First-principles data

formula  space group  method  atomic volume [Å³/atom]
orthorhombic VCoO3  No. 63  hybrid DFT (HSE06)  14.0
Mg2AuNi  P4/mmm  DFT (r2SCAN)  15.6
hexagonal VTaCN  No. 186  AM05  9.9
orthorhombic Al4P2AsSb  No. 38  GFN1-xTB (tight binding)  22.2
trigonal bismuth oxysulfide (Bi2O2S)  No. 164  DFT (r2SCAN)  18.5
rhombohedral Ge7STe6  No. 166  DFT (PBEsol)  24.7
hexagonal NiNbGe  No. 186  DFT (PBEsol)  14.1
tetragonal Ru2GeZn  No. 123  optB86b-vdW  13.6